First-principles data

r2SCAN ΔSCF gives a nearest-neighbor Sc(Zr)–V(O) pair in monoclinic ZrO2 (charge -1, on the O site with 4 Zr at 2.15 to 2.27 Å, atom: Sc with 6 O at 2.05 to 2.30 Å, part of the defect) (remark: such values missed their lab check, which had only other elements) a Sc 2p core-level binding energy shift relative to substitutional Sc on the Zr site in charge state -1 of -0.78 eV, an initial-state term of ΔE_B(Sc 2p) (reference: Sc on the Zr site, defect charge -1) of -0.20 eV and a Sc 2p XPS shift due to final-state effects (referenced to scandium substituting for zirconium in the -1 charge state) of -0.58 eV.